Computed values

When the reaction Ga(CH3)2* → GaCH3* + CH3* (decomposition of an adsorbed fragment; the group's CH3 moves to a surface Al atom that is three or more bonds from its site, and its Ga atom bonds to a surface N atom that is two bonds from its site) at two bonded surface atoms (Al-H and N-Ga(CH3)2) on otherwise clean AlN(10-10) (1.23 nm² cell) is calculated with HSE06-D3(BJ)//r²SCAN+rVV10 (remark: not checked against measurements), the energy change of the reaction is -0.02 eV and the reaction energy for forming the product at the most favorable site found is -0.22 eV.

When an O atom (bonded to 1 In and 2 Ga; 3.28 Å from the defect) at an O vacancy holding one H (charge -1; as H on metal; the missing O was bonded to 3 Ga; nearest metals Ga at 1.6 Å, Ga at 1.7 Å, Ga at 2.1 Å, Ga at 3.4 Å and Ga at 3.5 Å) in a-InGaZnO (In:Ga:Zn = 1:4:1) is calculated with DFT (r2SCAN) (remark: not checked against measurements; a learned potential made the glass; metals trap two of the electrons, and in HSE06 such forms are almost never as stable as charge +1; without the cell's charged background, about 0.2 eV higher per unit of positive charge; with the core hole its sign may differ), the initial-state O 1s core-level binding energy shift relative to the O average in the defect-free film is -0.60 eV and the change in the atom's initial-state O 1s binding energy on introducing the defect is -0.25 eV.

We ran HSE06 on r²SCAN+rVV10 geometries on a 6-layer stack of BN in Ab Bc Ca Ab Bc Ab stacking (bottom-up stacking notation, uppercase anions) (remark: not checked against measurements) and found that its mean on-site electrostatic potential of layer 2 with respect to that of layer 1 (layers labeled from the bottom) is 134.5 mV, its mean on-site electrostatic potential of layer 3 with respect to that of layer 2 (layers labeled from the bottom) is 119.5 mV, its mean on-site electrostatic potential of layer 4 with respect to that of layer 3 (layers labeled from the bottom) is 118.4 mV, its mean on-site electrostatic potential of layer 5 with respect to that of layer 4 (layers labeled from the bottom) is 113.0 mV and its mean on-site electrostatic potential of layer 6 with respect to that of layer 5 (layers labeled from the bottom) is -130.7 mV.

When the gas-phase dissociation Sc(NH2)(OEt)2 → Sc(OEt)2 + NH2 is calculated with PBE0-D3(BJ)//ωB97X-D3(BJ) (remark: not checked against measurements), the bond dissociation energy D_0 is 4.09 eV.

When SiH<sub>2</sub>I<sub>2</sub> on the unhydroxylated, clean rutile TiO<sub>2</sub>(110) slab (coverage 0.87 per nm², reacted: split into SiH2I (on O and Ti) and I (on Ti), 1 I-Si bond opened) is calculated with RPBE-D3//r²SCAN+rVV10 (remark: not checked against measurements; depends on the slab's thickness; other products may be lower), the reactive adsorption energy E<sub>ads</sub> vs. gas-phase adsorbate (more negative = stronger binding) is -1.93 eV.

When an S/S-interfaced GaSe-type In<sub>2</sub>SSe bilayer, atomic planes Se-In-In-S-S-In-In-Se from the bottom, sliding AbbA BccB to AbbA CaaC (bottom-up stacking notation, uppercase anions) is calculated with HSE06-D3(BJ) on r²SCAN+rVV10 geometries (remark: not checked against measurements), the change in electrostatic potential difference across the slab (vacuum above minus vacuum below) is -74.1 mV and the switchable out-of-plane polarization P_2D (half the absolute change in dipole per area) is 0.328 pC/m.

We ran r²SCAN+rVV10 on aniline adsorbed on fluorinated α-Al2O3(0001), with 5.1 terminal F and 5.1 bridging F per nm² (molecular adsorbate, areal density 0.73 nm⁻²) and found that its E<sub>def</sub>,surf is 1.18 eV, its adsorbate distortion energy is 0.29 eV, its adsorbate-surface interaction energy relative to the deformed fragments is -3.03 eV and its nonlocal dispersion contribution to the adsorption energy is -0.38 eV.

We ran harmonic transition-state theory on RPBE//rev-vdW-DF2 on the surface reaction SiH<sub>3</sub>Cl* → SiH<sub>3</sub>* + Cl* on silicon-terminated NiSi<sub>2</sub>(111) precovered with 5.2 CH<sub>2</sub>CHCH<sub>2</sub>/nm² (A = 1.15 nm²) (remark: the surface itself rearranges; the layer has a lower arrangement that the search missed; the layer rearranges into a higher form than its reference, and a lower one may exist; the search may have missed a lower arrangement of the layer; only an estimate, as no saddle converged; the reactant is unbound in this method, so this means little) and found that its 200 °C forward rate constant, log10(k/s⁻¹) is -22.0, its 300 °C forward rate constant, log10(k/s⁻¹) is -16.3 and its 400 °C forward rate constant, log10(k/s⁻¹) is -12.2.

We ran HSE06 on r²SCAN+rVV10 geometries on m-phase Hf<sub>0.5</sub>Zr<sub>0.5</sub>O<sub>2</sub> (P21/c) containing aluminum at 6.25% and tantalum at 6.25% of all cations (polar-phase (001) in-plane lattice, ε<sub>∥</sub> = 0%, this phase in its lowest-energy epitaxial orientation, single quasirandom Hf<sub>14</sub>Zr<sub>14</sub>Al<sub>2</sub>Ta<sub>2</sub>O<sub>64</sub> supercell) (remark: not checked against measurements) and found that its highest occupied state relative to that of the polar Pca2_1 film (anion alignment) is -0.04 eV and its conduction band minimum relative to that of the polar Pca21 film (aligned at the anions) is -0.22 eV.

When substitutional bismuth on the barium site in tetragonal BaTiO<sub>3</sub> (space group P4mm, #99) is calculated with HSE06 + a hydrogenic model with r²SCAN's band mass (remark: the perfect host is probably unstable at 0 K; spin-orbit coupling matters here, and is left out; the host's gap is unsure), the charge-state transition level (+1/0) referenced to the VBM is 3.35 eV and the charge-state transition level (+1/0) under the CBM is 0.00 eV.

When an O atom (bonded to 3 Ga; 2.82 Å from the defect) at an O vacancy (charge +2; the missing O was bonded to 1 In and 2 Ga; nearest metals Ga at 2.2 Å, In at 2.3 Å, Ga at 2.7 Å, Ga at 2.9 Å and Ga at 3.3 Å) in amorphous indium gallium oxide with an atomic In:Ga ratio of 1:5 is calculated with LAK on r²SCAN geometries (remark: such values missed their lab check; a learned potential made the glass), the ¹⁷O quadrupole coupling constant (C_Q) is 5.58 MHz.

When the reaction AsH3(g) → AsH2* + H* (dissociative adsorption; AsH2 goes to the Ga atom and H to the P atom) at two bonded surface atoms (bare Ga and bare P) on clean GaAs(110) surface (surface supercell of 1.35 nm²) is calculated with ωB97M-V//r²SCAN+rVV10 (remark: r2SCAN+rVV10 missed its lab check on barriers; the saddle may be that of another motion), the E<sub>a</sub> from an intermediate is 1.11 eV, the TS energy vs. separated reactants is 0.35 eV and the reverse activation barrier with an intermediate as starting state is 0.68 eV.

We ran r²SCAN molecular dynamics on one impact of a neutral 50 eV Ar atom on chlorinated monoclinic HfO<sub>2</sub>(-111) with 2.3 terminal Cl per nm² and 6.9 bridging Cl per nm² (polar angle 0°, aim offset 0.1 Å from the middle of the largest open gap between the top atoms, incoming line 0.14 Å from O (0.6 Å below top) and 1.89 Å from Hf (0.1 Å below top), 0 K substrate, depths below the host's highest atom, negative above it) (remark: one trajectory, not a mean) and found that its projectile KE after 0.8 fs is 50.02 eV, its projectile KE after 5 fs is 49.96 eV, its projectile KE after 9.2 fs is 49.53 eV, its projectile KE after 13.4 fs is 48.07 eV, its projectile KE after 17.7 fs is 45.24 eV and its projectile KE after 22.2 fs is 41.74 eV.

When substitutional germanium on the niobium site in NbAl<sub>3</sub> (space group I4/mmm, #139) (chemical potentials bounded by the elemental phases or spontaneous vacancy formation, competing compounds not considered) is calculated with RPBE on r²SCAN geometries (remark: not checked against measurements), the defect formation energy of dissolved Ge, Nb-rich chemical potentials, bulk Ge reference is 3.76 eV and the defect formation energy of dissolved Ge, Al-rich chemical potentials, bulk Ge reference is 2.09 eV.

We ran PBE0-D3(BJ)//ωB97X-D3(BJ) on an intermediate of the gas-phase ligand exchange Cu(dmap)2 + SiH3N(CH3)2 → Cu(N(CH3)2)(dmap) + SiH3OCH(CH2N(CH3)2)(CH3) (doublet, with both the old and the new bonds; dmap: 1-dimethylamino-2-propoxide) (remark: not checked against measurements) and found that its H<sub>rel</sub> (298 K, separated reactants as zero) is -37.8 kJ mol⁻¹.

When a surface Zr atom (bonded to 6 O, and to O of the adsorbate; 1.3 Å below the adsorbate-free surface's top heavy atom) beside intact adsorbed SiMe3(OEt) on hydroxylated monoclinic ZrO<sub>2</sub> (-111) facet with 4.5 μ-OH groups per nm² (adsorbate coverage of 0.75 per nm²) is calculated with PBEsol ΔSCF on r²SCAN+rVV10 geometries (remark: its lab check passed, but had no case like this; a bond of the surface opens; less sure for a transition metal in a compound), the Zr 3d5/2 BE shift from the substrate signal is 0.39 eV.

When a Zn atom (with a share of the trapped electrons; neighbours O at 1.97, 1.98 and 2.09 Å; nearest metal Zn at 2.59 Å; 1.48 Å from the defect) at an O vacancy with one H 2.3 Å away (charge -1; as H on metal; the missing O was bonded to 1 In and 4 Zn; the metals nearest to the vacant site are Zn at 1.5 Å, Zn at 1.7 Å, Zn at 2.0 Å, Zn at 2.4 Å and In at 2.4 Å) in amorphous In-Zn oxide (In:Zn = 1:5) is calculated with DFT (r2SCAN) (remark: such values missed their lab check; a learned potential made the glass; it may ionize in a larger cell; metals trap two of the electrons, and in HSE06 such forms are almost never as stable as charge +1), the ⁶⁷Zn quadrupolar coupling constant C_Q is 14.4 MHz and the η (EFG) is 0.29.

We ran HSE06-D3(BJ) on r²SCAN+rVV10 geometries on a bilayer of GaSe-type Ga2SSe (Se-Ga-Ga-S from the bottom) on ZrS2 in AbC CbbC stacking (sites lettered from the bottom, anions in capitals, strained to a common lattice) (remark: not checked against measurements) and found that its electrostatic potential of the top vacuum region relative to the bottom one is -111.3 mV.

When an O atom (neighbours Ga at 1.88 Å (which has 4 O), In at 2.06 Å (5 O), In at 2.30 Å (6 O); 2.24 Å from the defect) at an O vacancy (charge +2; the missing O was bonded to 2 In and 1 Ga; nearest metals Ga at 2.0 Å, In at 2.2 Å, In at 2.5 Å, Ga at 3.3 Å and Zn at 3.6 Å) in a-InGaZnO (In:Ga:Zn = 2:1:2) is calculated with HSE06 on r²SCAN geometries (remark: such values missed their lab check; a learned potential made the glass; includes a lasting rearrangement of the glass), the ¹⁷O quadrupole coupling constant (C_Q) is 2.69 MHz and the η (EFG) is 0.32.

When gaseous SbBr (name: antimony monobromide) is calculated with binary-encounter-Bethe (BEB) theory on G0W0 levels//ωB97X-D3(BJ) (remark: this method missed its lab check), the peak electron-impact TICS is 9.67 Å².

We ran LAK on r²SCAN geometries on an In atom (bonded to 5 O; 3.53 Å from the defect) at an O vacancy (charge 0; the missing O was bonded to 1 Ga and 2 Zn; nearest metals Ga at 1.4 Å, Zn at 1.5 Å, Zn at 2.1 Å, Zn at 3.1 Å and In at 3.5 Å) in a-InGaZnO (In:Ga:Zn = 2:1:3) (remark: such values missed their lab check, which had only other elements; a learned potential made the glass) and found that its ¹¹⁵In quadrupolar coupling constant C_Q is -291 MHz.

When substitutional iron on the yttrium site in cubic Y<sub>2</sub>O<sub>3</sub> (charge +2, spin 3/2, on the Y site with 6 O at a mean 2.28 Å, about S6 symmetry, nucleus: Y with 6 O at 2.21 to 2.42 Å, 3.47 Å from the atom with the most spin, mean of 6 alike) is calculated with hybrid DFT (HSE06) (remark: hardly checked against measurements for such a metal; the isotropic part lacks core polarization), the isotropic HFCC of ⁸⁹Y is -2.33 MHz and the A<sub>dip</sub>(⁸⁹Y) (A∥ = A<sub>iso</sub> + 2A_dip) is -0.34 MHz.

When a Ga atom (bonded to 4 O; 3.77 Å from the defect) at an O vacancy holding one H (charge +1; as H on metal; the missing O was bonded to 4 In; nearest metals In at 2.0 Å, In at 2.2 Å, In at 2.4 Å, In at 2.6 Å and In at 3.3 Å) in amorphous indium gallium oxide with an atomic In:Ga ratio of 3:1 is calculated with LAK on r²SCAN geometries (remark: such values missed their lab check; a learned potential made the glass), the ⁷¹Ga quadrupole coupling constant (C_Q) is -26.9 MHz.

When the reaction Rh(hfac)(CO)2* + H* → Rh(CO)2* + Hhfac* on Rh(111) (Hhfac: hexafluoroacetylacetone (enol), hfac: hexafluoroacetylacetonate) is calculated with harmonic transition-state theory on r²SCAN+rVV10//rev-vdW-DF2 (remark: the same calculation in rev-vdW-DF2 missed its lab check on barriers; a ligand is bound by another atom than usual; the saddle is only one stage's, and another may be higher; DFT didn't follow the whole path; the slab's lower magnetic state isn't used), the log10 of the site-normalized backward rate constant in s⁻¹ at unit coverages, 300 °C is 3.6.